Formula & Space group & Case & Theory & Remark & Result \\
\hline
Si3Sn(11-20) surface & P3m1 & 4.0-Å-thick slab passivated with hydrogen & DFT-r2SCAN & - & surface energy γ relative to the bulk crystal and gas-phase H2 0.141 J/m2 \\
TaP & I41md & - & DFT-PBE & - & V/N 15.9 Å³ per atom \\
Al4CuRu & I422 & - & PET-OMAD-S (machine-learned potential) & - & compression modulus 98 GPa \\
CaCl2 & - & (111) slab, ca. 8 Å thick, outermost chlorine exchanged for fluorine & DFT-PBE & - & electron affinity (EA) 1.58 eV \\
CdNi2O4 & Fd-3m & - & PBEsol+U & - & density of electronic states g(E) within roughly 0.4 eV on either side of the Fermi level 0.453 states/eV per atom; spin polarization P close to the Fermi level 99.72 %; largest atomic spin magnetic moment 1.350 μB \\
hexagonal diamond Si & - & neutral lattice vacancy, 36-site supercell & DFT-r2SCAN & - & mean outward displacement of first-shell atoms from the defect site -0.101 Å; maximum host-atom displacement Δr_max 0.187 Å \\
Ge4Te3S & Pm-3m & - & DFT-PBE & - & compression modulus 51 GPa \\
ZnSiN2 & R-3m & - & HSE06@PBE & - & calculated E_gap 3.64 eV \\
NbSe2 & - & neutral Se vacancy in a sheet, 36-atom cell & DFT-PBE & - & density of electronic states g(E) within roughly 0.4 eV on either side of the Fermi level 0.387 states/eV per atom \\
GaInO4Zn(11-20) surface & R3m & 6.6 Å thick film & revPBE+D3 & - & electron affinity (EA) 4.37 eV \\
Ge2PdPt(100) surface & Pmn2_1 & 5.5 Å thick film & DFT-PBE & - & density of electronic states g(E) within roughly 0.4 eV on either side of the Fermi level 0.485 states/eV per atom \\
Hf2TiNb3N6 & P3m1 & - & DFT-r2SCAN & - & density of electronic states g(E) within roughly 0.4 eV on either side of the Fermi level 0.299 states/eV per atom \\
CHf4N3 & Pm-3m & substitutional P impurity at the C site, doped with 12.5% phosphorus & DFT-PBE & - & unit-cell parameter a 4.586 Å; average bond length at the dopant site (6 nearest neighbors) 2.433 Å; ΔV_atom/V_atom 1.562 % \\
B2 HfRu(110) surface & - & 11.3 Å thick film & DFT-PBEsol & - & surface energy per unit area 2.58 J/m2 \\
Al3As3In3P2Sb & P31m & substitutional Ga impurity at the Al site, site fraction 1/9 & DFT-PBEsol & - & energy of substitution 0.30 eV \\
CdPt2Sr2(100) surface & Immm & 6.8 Å thick film & MACE-MPA-0 (machine-learned potential) & - & surface energy per unit area 0.71 J/m2 \\
AsO8PY2 & I-4m2 & - & DFT-PBEsol & - & hole effective mass (harmonic mean over directions) 3.462 m0; polycrystalline shear modulus in the Voigt-Reuss-Hill approximation 59.66 GPa; E_Hill 156.9 GPa; maximum zone-centre phonon frequency ω_max of the modelled cell 1009 cm-1; excess enthalpy over a mechanical mixture of I41/amd YAsO4 and I41/amd YPO4 6.636 meV/atom; Poisson's ratio ν_H in the Hill approximation 0.315 \\
PdPtSi2(010) surface & P2_1/m & 7.1 Å thick film & DFT-r2SCAN & - & density of electronic states g(E) within roughly 0.2 eV on either side of the Fermi level 0.343 states/eV per atom \\
KMgAs & P63mc & - & MACE-MPA-0 (machine-learned potential) & - & V/N 33.5 Å³ per atom \\
cotunnite-type CaH2 & Pnma & (010) surface, 8.8 Å film & PET-OMAD-S (machine-learned potential) & - & surface energy per unit area 0.76 J/m2 \\
InO3Sc(11-20) surface & R3c & 8.2 Å thick film & MACE-MPA-0 (machine-learned potential) & - & surface energy per unit area 1.31 J/m2 \\
MnCo2Ge & Fm-3m & neutral Ge vacancy, 32-atom cell, from the pure elements & PET-OMat-S (machine-learned potential) & - & formation enthalpy 3.08 eV \\
collapsed tetragonal As2CaFe2(101) surface & I4/mmm & 7.3 Å thick film & DFT-PBE & doubtful & density of electronic states g(E) within roughly 0.2 eV on either side of the Fermi level 1.275 states/eV per atom \\
δ′-Ti2N & I41/amd & (110) surface, 7.3 Å film & DFT (LDA) & - & vacuum work function 3.56 eV \\